Relaxed structures from a DFT study of these cases:
- a regular C-C bond with added H and OH near the interface of SiO2 on the polar faces of 4H-SiC (model 4)
- a regular C-C bond near the interface of SiO2 on the polar faces of 4H-SiC (model 4)

They can include metastable forms and reference structures, such as a clean host or a free molecule. Learned potentials proposed many of the starting structures, and made any amorphous part.

A periodic cell (C92H10O63Si118), relaxed in r2SCAN:
283
Lattice="11.0972 0 0 -0.4268 11.089 0 -0.2095 -0.4619 25.8273" pbc="T T T"
C 8.886 4.111 0.639
C 10.218 9.208 0.556
C 1.649 0.386 0.704
C 9.741 1.116 0.712
C 6.713 1.909 0.68
C 0.764 3.322 0.703
C 7.178 9.959 0.685
C 4.183 10.659 0.738
C 3.772 2.568 0.822
C 5.923 4.708 0.8
C 2.949 5.527 0.769
C -0.041 6.272 0.755
C 8.05 7.026 0.784
C 5.074 7.73 0.82
C 2.184 8.554 0.764
Si 6.318 0.146 1.253
Si 0.354 1.602 1.335
Si 8.452 2.364 1.289
Si 2.482 3.811 1.345
Si 10.596 4.561 1.332
Si 1.683 6.781 1.297
Si 9.773 7.514 1.303
Si 0.808 9.742 1.307
Si 8.924 10.453 1.253
Si 3.352 0.836 1.369
Si 7.63 5.297 1.362
Si 4.648 6 1.353
Si 6.775 8.232 1.375
Si 5.449 3.049 1.508
Si 3.846 8.965 1.508
C 6.356 0.124 3.193
C 0.37 1.594 3.226
C 8.476 2.344 3.205
C 2.497 3.808 3.247
C 10.608 4.553 3.228
C 1.669 6.785 3.212
C 9.771 7.52 3.212
C 0.802 9.722 3.211
C 8.919 10.457 3.177
C 3.362 0.842 3.26
C 5.484 3.055 3.343
C 7.63 5.289 3.254
C 4.663 6.013 3.256
C 6.783 8.252 3.259
C 3.818 8.982 3.343
Si 9.757 1.1 3.832
Si -0.047 6.287 3.837
Si 10.191 9.235 3.842
Si 7.21 9.981 3.839
Si 1.649 0.359 3.858
Si 6.786 1.828 3.879
Si 3.766 2.57 3.902
Si 0.789 3.32 3.859
Si 8.909 4.057 3.862
Si 5.931 4.794 3.902
Si 2.939 5.537 3.854
Si 8.068 7.02 3.864
Si 5.094 7.738 3.905
Si 2.083 8.494 3.873
Si 4.237 10.723 3.888
C 1.656 0.364 5.748
C 9.761 1.1 5.733
C 0.794 3.318 5.746
C 2.939 5.54 5.743
C -0.05 6.282 5.731
C 10.192 9.241 5.736
C 7.211 9.981 5.74
C 6.788 1.833 5.771
C 3.784 2.575 5.778
C 8.912 4.053 5.752
C 5.933 4.795 5.779
C 8.063 7.015 5.754
C 5.086 7.75 5.779
C 2.082 8.5 5.755
C 4.235 10.722 5.772
Si 8.066 0.605 6.395
Si 5.078 1.351 6.41
Si 2.075 2.094 6.387
Si 10.187 2.821 6.384
Si 7.213 3.559 6.402
Si 4.218 4.305 6.385
Si 1.227 5.047 6.362
Si 9.342 5.779 6.375
Si 6.357 6.517 6.403
Si 3.369 7.264 6.378
Si 0.373 8.007 6.373
Si 8.487 8.745 6.375
Si 5.512 9.483 6.397
Si 2.519 10.228 6.381
Si 10.618 10.966 6.374
C 1.229 5.05 8.246
C -0.043 -0.115 8.271
C 8.068 0.604 8.295
C 5.08 1.35 8.314
C 2.081 2.108 8.275
C 10.187 2.821 8.287
C 7.213 3.558 8.302
C 4.221 4.302 8.27
C 9.338 5.777 8.268
C 6.346 6.514 8.292
C 3.372 7.266 8.263
C 0.376 8.011 8.266
C 8.487 8.742 8.27
C 5.516 9.481 8.299
C 2.527 10.232 8.271
Si 1.675 0.384 8.884
Si 9.768 1.096 8.932
Si 6.795 1.835 8.935
Si 3.788 2.589 8.906
Si 0.791 3.34 8.898
Si 8.921 4.058 8.925
Si 5.922 4.782 8.911
Si 2.938 5.537 8.867
Si -0.05 6.274 8.873
Si 8.054 7.009 8.887
Si 5.072 7.756 8.912
Si 2.095 8.502 8.874
Si 10.193 9.252 8.884
Si 7.227 9.973 8.93
Si 4.233 10.705 8.928
C 2.937 5.534 10.73
C -0.048 6.281 10.745
C 2.101 8.505 10.745
C 1.695 0.4 10.759
C 9.773 1.094 10.838
C 6.804 1.828 10.837
C 3.784 2.594 10.804
C 0.78 3.357 10.781
C 8.918 4.063 10.83
C 5.91 4.766 10.808
C 8.046 7.004 10.758
C 5.072 7.752 10.811
C 10.203 9.261 10.759
C 7.239 9.971 10.834
C 4.247 10.695 10.838
Si 1.666 6.774 11.337
Si 9.769 7.522 11.323
Si 0.831 9.759 11.336
Si 3.41 0.87 11.417
Si 0.396 1.622 11.401
Si 5.491 3.025 11.434
Si 2.482 3.836 11.402
Si 7.61 5.28 11.422
Si 4.624 6.014 11.395
Si 6.794 8.245 11.425
Si 6.392 0.101 11.478
Si 8.515 2.34 11.493
Si 10.611 4.6 11.481
Si 3.777 8.965 11.465
Si 8.945 10.454 11.521
C 9.747 7.54 13.138
C 0.423 1.647 13.239
C 1.67 6.791 13.176
C 0.873 9.823 13.16
C 2.347 3.953 13.268
C 7.539 5.263 13.309
C 4.591 5.994 13.271
C 6.801 8.234 13.315
C 6.418 0.083 13.39
C 3.529 0.966 13.359
C 8.535 2.354 13.416
C 5.387 2.905 13.38
C 3.761 8.937 13.444
C 10.57 4.664 13.467
C 8.968 10.431 13.55
H 3.048 3.264 13.755
Si 8.111 7.008 13.82
Si 1.671 0.406 13.889
C 4.257 2.121 13.93
Si 5.809 4.751 13.941
Si 2.869 5.594 13.887
Si -0.014 6.517 13.928
Si 5.122 7.676 13.923
Si 1.893 8.473 13.932
Si 10.373 9.137 13.933
Si 0.728 3.362 13.974
Si 8.85 4.126 14.031
Si 4.293 10.64 13.998
Si 9.895 1.116 14.079
Si 6.894 1.776 14.058
Si 7.21 9.909 14.077
H 4.074 2.253 15.007
C 0.384 8.048 15.151
O 8.449 6.978 15.429
O 1.373 0.249 15.458
O 2.836 5.532 15.522
O 5.408 7.489 15.534
O 10.22 1.278 15.634
O 0.783 3.138 15.575
O 5.632 4.88 15.562
O 4.319 10.612 15.625
O 6.998 1.904 15.677
O 8.594 4.356 15.655
O 6.827 9.836 15.704
H 0.358 8.127 16.23
Si 0.803 1.6 16.32
Si 8.476 5.752 16.498
Si 5.625 6.213 16.526
Si 5.518 10.184 16.644
O 2.417 1.814 16.854
Si 2.919 5.572 17.137
Si 6.784 1.842 17.291
H 2.496 2.658 17.305
O 7.061 6.027 17.3
O 9.806 5.769 17.397
O 4.328 6.336 17.491
O 6.316 0.339 17.59
O 5.566 2.859 17.59
O 1.46 6.145 17.557
O 0.155 1.462 17.813
O 4.914 9.173 17.774
O 3.258 4.189 17.926
O 8.036 2.046 18.304
Si -0.015 6.24 18.252
O -0.349 7.79 18.602
Si 4.526 3.458 18.668
Si 0.164 0.896 19.284
Si 4.591 9.623 19.317
O 10.446 10.389 19.266
O 3.967 -0.241 19.428
O 3.792 2.338 19.519
O 0.054 5.256 19.557
O 5.449 4.353 19.672
Si -0.03 8.968 19.67
O 1.574 9.043 19.797
Si 8.504 1.989 19.879
O 10.105 1.779 20.035
O 5.977 9.965 20.016
O 1.598 0.976 20.053
Si 3.208 0.99 20.146
O 2.246 6.492 20.241
O 4.018 8.383 20.196
O 7.933 3.405 20.474
Si 2.522 8.044 20.642
O 7.888 0.779 20.784
Si 1.092 5.463 20.764
Si 6.439 3.908 20.891
O 8.273 9.297 20.974
O 10.583 8.446 21.13
Si 7.06 10.344 21.108
O 1.834 4.163 21.393
O 5.775 2.616 21.591
O 3.636 1.069 21.731
O 8.55 6.751 21.736
Si 9.149 8.253 21.822
O 6.505 5.15 21.92
O 0.405 6.16 22.055
O 2.15 8.214 22.227
Si 4.551 2.143 22.509
O 6.537 10.062 22.618
Si 7.478 6.105 22.773
Si 2.443 4.369 22.902
O 3.763 3.479 22.982
Si 1.399 7.017 23.043
O 2.629 5.948 23.311
O 6.633 7.371 23.414
O 9.179 8.544 23.432
Si 6.242 8.94 23.748
O 5.201 1.522 23.873
O 8.243 5.168 23.898
O 7.646 2.541 24.04
O 4.635 9.016 23.957
O 2.972 -0.349 24.138
O 1.009 1.433 24.103
O 10.112 3.227 24.089
O 1.443 3.945 24.075
O -0.022 10.058 24.073
O 0.337 7.463 24.186
Si 10.38 8.675 24.52
Si 8.649 3.718 24.573
Si 1.475 0.001 24.673
Si 0.47 2.842 24.682
Si 6.263 2.264 24.847
Si 3.465 9.622 24.874
O 7.036 9.478 25.059
O 5.737 3.826 25.211
O 2.453 8.326 25.203
H 9.537 0.662 25.439
H 2.777 5.076 25.506
H -0.255 5.794 25.488
H 7.804 6.567 25.521
H 3.628 2.117 25.555
H 4.805 7.275 25.555

A periodic cell (C92H10O63Si118, charge -2), relaxed in r2SCAN:
283
Lattice="11.0972 0 0 -0.4268 11.089 0 -0.2095 -0.4619 25.8273" pbc="T T T"
C 8.881 4.11 0.633
C 10.215 9.209 0.552
C 1.646 0.387 0.7
C 9.737 1.115 0.707
C 6.706 1.907 0.671
C 0.76 3.323 0.697
C -0.045 6.272 0.749
C 7.175 9.958 0.686
C 4.179 10.658 0.734
C 3.768 2.568 0.816
C 5.918 4.707 0.794
C 2.946 5.527 0.764
C 8.047 7.026 0.779
C 5.072 7.73 0.816
C 2.181 8.553 0.762
Si 6.314 0.146 1.256
Si 0.351 1.602 1.336
Si 8.446 2.363 1.288
Si 2.479 3.81 1.346
Si 10.592 4.562 1.332
Si 1.679 6.78 1.298
Si 9.77 7.514 1.304
Si 0.805 9.742 1.309
Si 8.921 10.453 1.257
Si 3.349 0.836 1.371
Si 7.626 5.297 1.36
Si 4.644 5.999 1.354
Si 6.772 8.231 1.378
Si 5.445 3.049 1.506
Si 3.843 8.964 1.51
C 6.353 0.125 3.188
C 0.368 1.595 3.221
C 8.473 2.344 3.198
C 2.494 3.809 3.241
C 10.605 4.553 3.221
C 7.627 5.29 3.247
C 1.667 6.786 3.208
C 9.769 7.521 3.207
C 0.8 9.723 3.206
C 8.917 10.458 3.174
C 3.36 0.843 3.255
C 5.482 3.056 3.336
C 4.661 6.013 3.251
C 6.782 8.252 3.256
C 3.816 8.982 3.339
Si 9.755 1.101 3.836
Si -0.049 6.287 3.842
Si 10.189 9.236 3.846
Si 7.208 9.982 3.845
Si 1.647 0.36 3.863
Si 6.784 1.83 3.884
Si 3.765 2.57 3.907
Si 0.788 3.321 3.864
Si 8.906 4.058 3.866
Si 5.93 4.794 3.906
Si 2.938 5.537 3.86
Si 8.067 7.02 3.869
Si 5.093 7.739 3.91
Si 2.081 8.495 3.878
Si 4.235 10.724 3.894
C 1.655 0.366 5.742
C 9.759 1.101 5.727
C 0.793 3.319 5.74
C 8.91 4.055 5.745
C 2.939 5.54 5.737
C -0.051 6.282 5.725
C 8.063 7.016 5.749
C 2.08 8.502 5.749
C 10.191 9.242 5.73
C 7.21 9.983 5.736
C 6.787 1.835 5.765
C 3.784 2.576 5.771
C 5.933 4.796 5.773
C 5.086 7.752 5.774
C 4.234 10.724 5.766
Si 8.065 0.608 6.404
Si 5.078 1.352 6.421
Si 2.077 2.096 6.396
Si 10.186 2.823 6.39
Si 7.213 3.561 6.411
Si 4.218 4.304 6.395
Si 1.227 5.048 6.37
Si 9.342 5.78 6.382
Si 6.357 6.518 6.41
Si 3.368 7.266 6.384
Si 0.372 8.007 6.38
Si 8.486 8.747 6.381
Si 5.511 9.486 6.406
Si 2.519 10.23 6.389
Si 10.618 10.968 6.381
C 1.231 5.05 8.24
C -0.043 -0.112 8.265
C 8.066 0.609 8.291
C 5.083 1.352 8.307
C 2.086 2.109 8.27
C 10.185 2.823 8.276
C 7.215 3.561 8.299
C 4.224 4.301 8.266
C 9.34 5.779 8.264
C 6.347 6.515 8.286
C 3.372 7.27 8.253
C 0.376 8.011 8.262
C 8.486 8.746 8.265
C 5.515 9.486 8.295
C 2.528 10.235 8.266
Si 1.678 0.389 8.898
Si 9.768 1.1 8.94
Si 3.793 2.587 8.934
Si 0.793 3.337 8.907
Si 8.924 4.059 8.939
Si 5.922 4.783 8.926
Si 2.943 5.538 8.876
Si -0.045 6.272 8.886
Si 8.055 7.012 8.894
Si 5.072 7.76 8.919
Si 2.097 8.505 8.883
Si 10.194 9.255 8.891
Si 7.224 9.979 8.939
Si 4.231 10.713 8.947
Si 6.792 1.839 8.955
C 2.948 5.54 10.714
C -0.042 6.277 10.746
C 2.101 8.508 10.739
C 1.696 0.403 10.753
C 9.771 1.096 10.829
C 6.8 1.839 10.84
C 3.789 2.595 10.806
C 0.78 3.347 10.761
C 8.926 4.069 10.829
C 5.915 4.771 10.803
C 8.049 7.009 10.753
C 5.075 7.759 10.801
C 10.203 9.263 10.754
C 7.237 9.978 10.829
C 4.24 10.706 10.84
Si 1.677 6.769 11.348
Si 9.775 7.522 11.326
Si 0.835 9.767 11.341
Si 0.4 1.628 11.403
Si 7.612 5.282 11.427
Si 4.625 6.016 11.396
Si 6.793 8.252 11.426
Si 6.385 0.113 11.49
Si 3.4 0.89 11.475
Si 8.515 2.346 11.501
Si 5.478 3.038 11.49
Si 2.474 3.845 11.451
Si 10.636 4.59 11.508
Si 3.778 8.971 11.472
Si 8.944 10.459 11.524
C 9.747 7.548 13.136
C 0.417 1.653 13.229
C 2.288 4.012 13.195
C 1.672 6.83 13.174
C 0.865 9.839 13.157
C 7.539 5.278 13.305
C 4.59 6.007 13.259
C 6.798 8.243 13.31
C 6.411 0.097 13.39
C 3.512 0.899 13.388
C 8.553 2.357 13.41
C 5.468 2.924 13.41
C 3.769 8.926 13.426
C 10.562 4.664 13.488
C 8.966 10.441 13.537
Si 2.853 5.548 13.834
Si 8.109 7.016 13.807
Si 1.697 0.438 13.87
Si 0.801 3.369 13.947
Si 5.791 4.737 13.91
Si -0.002 6.52 13.917
Si 5.106 7.678 13.903
Si 1.897 8.493 13.92
Si 10.377 9.15 13.922
Si 9.902 1.143 14.048
Si 6.876 1.831 14.02
Si 8.851 4.131 14.023
Si 4.251 10.652 13.961
C 4.221 2.162 14.096
Si 7.201 9.93 14.061
H 3.447 2.904 14.26
H 4.532 1.837 15.094
C 0.383 8.064 15.147
O 8.44 6.994 15.424
O 1.387 0.281 15.45
O 5.633 4.901 15.545
O 2.82 5.56 15.493
O 5.397 7.514 15.525
O 10.21 1.288 15.612
O 0.838 3.117 15.567
O 4.305 10.539 15.604
O 7.042 1.899 15.665
O 8.585 4.364 15.658
O 6.846 9.841 15.702
H 0.354 8.145 16.226
Si 0.766 1.594 16.316
Si 8.459 5.763 16.479
Si 5.617 6.228 16.495
Si 5.514 10.17 16.606
O 2.315 1.762 17.047
Si 2.918 5.574 17.088
Si 6.788 1.828 17.253
O 7.049 6.047 17.294
H 2.404 2.655 17.385
O 9.784 5.788 17.403
O 4.322 6.338 17.476
O 6.281 0.337 17.564
O 5.586 2.863 17.586
O 1.462 6.144 17.56
O 0.023 1.445 17.794
O 4.934 9.168 17.776
O 3.257 4.194 17.9
Si -0.018 6.248 18.226
O 8.019 2.01 18.315
Si 4.526 3.469 18.628
O -0.344 7.796 18.61
Si 0.136 0.911 19.264
Si 4.588 9.646 19.293
O 10.432 10.396 19.294
O 3.95 -0.229 19.403
O 3.807 2.366 19.524
O 0.05 5.272 19.548
O 5.438 4.367 19.657
Si -0.036 8.977 19.67
O 1.566 9.061 19.811
Si 8.492 1.985 19.876
O 1.58 1.006 20.023
O 5.954 10.004 20.028
Si 3.192 1.013 20.101
O 10.092 1.785 20.063
O 2.253 6.508 20.248
O 4.018 8.412 20.197
O 7.917 3.406 20.469
Si 2.526 8.062 20.638
Si 1.091 5.478 20.745
O 7.89 0.788 20.818
Si 6.423 3.916 20.868
O 8.247 9.288 20.974
O 10.575 8.457 21.136
Si 7.049 10.354 21.112
O 1.826 4.176 21.382
O 5.757 2.637 21.594
O 3.616 1.076 21.702
O 8.553 6.75 21.742
Si 9.141 8.258 21.819
O 6.498 5.158 21.905
O 0.405 6.17 22.045
O 2.154 8.223 22.229
Si 4.528 2.143 22.49
O 6.532 10.061 22.626
Si 7.474 6.1 22.765
Si 2.423 4.375 22.893
O 3.731 3.468 22.99
Si 1.396 7.026 23.033
O 2.622 5.951 23.308
O 6.63 7.366 23.413
O 9.171 8.554 23.43
Si 6.239 8.936 23.749
O 5.184 1.523 23.857
O 8.237 5.157 23.888
O 7.632 2.536 24.034
O 4.631 9.009 23.957
O 2.968 -0.355 24.132
O 1.027 1.442 24.101
O 10.096 3.199 24.086
O 1.407 3.964 24.059
O -0.03 10.069 24.071
O 0.331 7.472 24.174
Si 10.374 8.682 24.518
Si 8.639 3.707 24.569
Si 1.475 0.004 24.672
Si 0.463 2.842 24.679
Si 6.246 2.26 24.837
Si 3.462 9.618 24.874
O 7.032 9.472 25.06
O 5.727 3.825 25.202
O 2.448 8.324 25.199
H 9.533 0.66 25.435
H 2.774 5.076 25.501
H -0.258 5.795 25.482
H 7.801 6.57 25.516
H 3.621 2.116 25.55
H 4.803 7.275 25.552

A periodic cell (C92H10O63Si118, charge -2), relaxed in r2SCAN:
283
Lattice="11.0972 0 0 -0.4268 11.089 0 -0.2095 -0.4619 25.8273" pbc="T T T"
C 8.88 4.109 0.634
C 10.216 9.208 0.551
C 1.645 0.386 0.699
C 9.736 1.115 0.706
C 6.706 1.907 0.673
C 0.76 3.322 0.696
C -0.045 6.271 0.748
C 7.173 9.96 0.679
C 4.177 10.658 0.732
C 3.767 2.568 0.816
C 5.917 4.707 0.794
C 2.945 5.526 0.763
C 8.046 7.025 0.778
C 5.069 7.729 0.813
C 2.18 8.552 0.762
Si 6.312 0.145 1.255
Si 0.35 1.601 1.336
Si 8.446 2.362 1.288
Si 2.478 3.81 1.346
Si 10.591 4.561 1.331
Si 1.679 6.779 1.299
Si 9.771 7.513 1.303
Si 0.805 9.741 1.31
Si 8.92 10.452 1.252
Si 3.348 0.836 1.369
Si 7.625 5.296 1.36
Si 4.643 5.999 1.353
Si 6.771 8.232 1.372
Si 5.444 3.049 1.507
Si 3.841 8.964 1.509
C 6.352 0.125 3.186
C 0.368 1.595 3.22
C 8.473 2.344 3.197
C 2.494 3.809 3.241
C 10.606 4.553 3.221
C 7.628 5.29 3.246
C 1.667 6.785 3.208
C 9.77 7.519 3.204
C 0.801 9.722 3.206
C 8.916 10.457 3.17
C 3.359 0.843 3.254
C 5.481 3.056 3.336
C 4.66 6.014 3.251
C 6.78 8.252 3.251
C 3.815 8.983 3.337
Si 9.755 1.101 3.833
Si -0.048 6.286 3.842
Si 10.189 9.235 3.843
Si 7.206 9.982 3.841
Si 1.648 0.36 3.863
Si 6.783 1.83 3.882
Si 3.764 2.571 3.906
Si 0.788 3.321 3.864
Si 8.907 4.058 3.865
Si 5.929 4.795 3.905
Si 2.937 5.537 3.86
Si 8.067 7.02 3.865
Si 5.091 7.74 3.909
Si 2.082 8.494 3.879
Si 4.234 10.724 3.892
C 1.656 0.364 5.742
C 9.76 1.103 5.722
C 0.795 3.318 5.741
C 8.913 4.054 5.744
C 2.94 5.539 5.739
C -0.049 6.281 5.726
C 8.065 7.018 5.743
C 10.192 9.241 5.726
C 7.207 9.983 5.73
C 6.787 1.836 5.761
C 3.784 2.576 5.771
C 5.934 4.798 5.771
C 5.083 7.754 5.773
C 2.082 8.499 5.752
C 4.232 10.724 5.765
Si 8.065 0.608 6.395
Si 5.078 1.352 6.417
Si 2.078 2.095 6.397
Si 10.19 2.823 6.391
Si 7.214 3.563 6.406
Si 4.22 4.304 6.394
Si 1.23 5.045 6.373
Si 9.343 5.781 6.38
Si 6.358 6.524 6.403
Si 3.368 7.261 6.391
Si 0.373 8.007 6.379
Si 8.484 8.75 6.374
Si 5.508 9.488 6.406
Si 2.518 10.227 6.39
Si 10.616 10.967 6.374
C 1.235 5.045 8.248
C -0.047 -0.113 8.254
C 8.068 0.609 8.276
C 5.084 1.35 8.301
C 2.089 2.106 8.272
C 10.193 2.823 8.283
C 7.218 3.565 8.289
C 4.229 4.301 8.264
C 9.341 5.782 8.262
C 6.351 6.53 8.272
C 3.372 7.258 8.269
C 0.376 8.01 8.261
C 8.483 8.752 8.255
C 5.508 9.491 8.298
C 2.524 10.228 8.269
Si 1.668 0.382 8.889
Si 9.764 1.097 8.934
Si 6.797 1.839 8.941
Si 3.804 2.585 8.931
Si 0.803 3.333 8.917
Si 8.924 4.06 8.935
Si 5.931 4.801 8.911
Si 2.947 5.52 8.893
Si -0.044 6.272 8.882
Si 8.055 7.022 8.885
Si 5.074 7.764 8.923
Si 2.097 8.497 8.889
Si 10.189 9.257 8.88
Si 7.22 9.986 8.936
Si 4.224 10.718 8.951
C 1.678 0.391 10.738
C -0.034 6.275 10.743
C 8.056 7.028 10.739
C 10.194 9.263 10.739
C 9.763 1.094 10.82
C 6.812 1.835 10.804
C 3.828 2.586 10.8
C 0.802 3.341 10.792
C 8.931 4.07 10.824
C 5.932 4.811 10.765
C 2.95 5.503 10.754
C 5.07 7.769 10.807
C 2.102 8.49 10.752
C 7.223 9.99 10.826
C 4.222 10.716 10.851
Si 9.779 7.525 11.313
Si 0.821 9.749 11.327
Si 0.38 1.603 11.401
Si 2.53 3.767 11.45
Si 7.63 5.305 11.42
Si 4.645 6.021 11.399
Si 1.687 6.744 11.358
Si 6.793 8.264 11.426
Si 6.369 0.142 11.486
Si 3.37 0.896 11.465
Si 8.506 2.346 11.507
Si 5.562 3.084 11.493
Si 10.634 4.587 11.485
Si 3.776 8.986 11.485
Si 8.931 10.457 11.516
C 9.792 7.536 13.121
C 0.837 9.741 13.143
C 0.384 1.593 13.229
C 5.824 3.161 13.249
C 1.734 6.683 13.196
C 2.5 3.655 13.344
C 7.659 5.379 13.288
C 4.633 6.022 13.265
C 6.802 8.27 13.311
C 6.375 0.164 13.381
C 3.294 0.954 13.366
C 8.599 2.35 13.418
C 3.758 8.995 13.45
C 10.632 4.639 13.457
C 8.945 10.421 13.526
Si 8.157 7.072 13.807
Si 1.602 0.328 13.855
Si 5.946 4.816 13.859
Si 2.96 5.415 13.878
Si 0.024 6.483 13.911
Si 5.107 7.719 13.914
Si 1.919 8.423 13.911
Si 10.367 9.111 13.924
Si 9.87 1.11 14.045
Si 6.871 1.921 13.991
C 3.245 2.41 14.047
Si 0.761 3.289 13.968
Si 8.892 4.142 13.998
Si 7.157 9.972 14.05
Si 4.19 10.803 13.971
H 4.273 2.714 14.198
H 2.827 2.283 15.047
C 0.396 8.018 15.137
O 8.476 7.052 15.429
O 1.34 0.23 15.452
O 5.743 4.947 15.502
O 2.87 5.434 15.521
O 5.385 7.54 15.537
O 10.163 1.202 15.62
O 0.716 3.073 15.584
O 8.644 4.407 15.63
O 4.266 10.706 15.612
O 7.015 1.949 15.653
O 6.782 9.886 15.685
H 0.4 8.087 16.218
Si 0.677 1.53 16.324
Si 8.499 5.8 16.463
Si 5.666 6.241 16.479
Si 5.468 10.255 16.596
O 2.228 1.741 17.056
Si 2.952 5.552 17.116
Si 6.777 1.879 17.239
O 7.095 6.081 17.292
O 9.827 5.805 17.385
H 2.284 2.611 17.458
O 1.502 6.172 17.543
O 4.369 6.296 17.469
O 6.282 0.387 17.579
O 5.572 2.911 17.584
O 4.872 9.226 17.737
O -0.047 1.39 17.807
O 3.225 4.191 17.968
Si 0.019 6.256 18.217
O 8.009 2.065 18.309
O -0.317 7.796 18.62
Si 4.521 3.472 18.655
Si 0.111 0.898 19.29
Si 4.581 9.648 19.279
O 10.422 10.384 19.343
O 3.947 -0.232 19.445
O 3.817 2.343 19.529
O 0.09 5.262 19.527
O 5.425 4.367 19.691
Si -0.03 8.967 19.695
O 1.571 9.065 19.833
Si 8.475 1.995 19.87
O 1.568 1.017 20.022
O 5.975 9.958 19.987
Si 3.179 1.012 20.124
O 10.073 1.785 20.081
O 2.272 6.506 20.245
O 4.024 8.403 20.177
O 7.908 3.405 20.495
Si 2.538 8.059 20.64
Si 1.116 5.468 20.738
O 7.859 0.781 20.785
Si 6.414 3.911 20.895
O 8.261 9.295 20.981
Si 7.043 10.342 21.089
O 10.577 8.431 21.153
O 1.853 4.17 21.381
O 5.748 2.627 21.612
O 3.588 1.086 21.726
O 8.539 6.748 21.747
Si 9.137 8.252 21.828
O 6.485 5.152 21.933
O 0.421 6.155 22.036
O 2.168 8.213 22.232
Si 4.519 2.139 22.511
O 6.512 10.052 22.601
Si 7.467 6.1 22.777
Si 2.427 4.372 22.901
O 3.734 3.467 23.019
Si 1.4 7.019 23.03
O 2.626 5.948 23.318
O 6.625 7.368 23.423
O 9.165 8.548 23.439
Si 6.231 8.941 23.742
O 5.181 1.512 23.871
O 8.237 5.159 23.896
O 7.629 2.534 24.035
O 4.625 9.009 23.955
O 2.965 -0.356 24.132
O 1.02 1.438 24.1
O 10.092 3.195 24.086
O 1.397 3.963 24.054
O -0.031 10.064 24.069
O 0.329 7.466 24.166
Si 10.375 8.677 24.518
Si 8.636 3.706 24.572
Si 1.472 0.001 24.672
Si 0.459 2.84 24.678
Si 6.246 2.257 24.842
Si 3.458 9.618 24.874
O 7.022 9.49 25.05
O 5.728 3.823 25.203
O 2.443 8.325 25.199
H 9.533 0.662 25.433
H 2.772 5.077 25.5
H -0.256 5.793 25.481
H 7.802 6.568 25.515
H 4.799 7.274 25.549
H 3.62 2.117 25.55
